Calculated properties

## HfO2 in the polar orthorhombic Pca2_1 phase, film constrained in plane to the (101) net of the polar phase, biaxially strained by +1%, in its own energetically favored orientation
r²SCAN+rVV10 results
remark: not checked against measurements
shortest pseudocubic lattice parameter: 5.033 angstrom
intermediate edge length of the pseudocubic cell: 5.069 angstrom
long-axis lattice parameter of the pseudocubic cell: 5.253 angstrom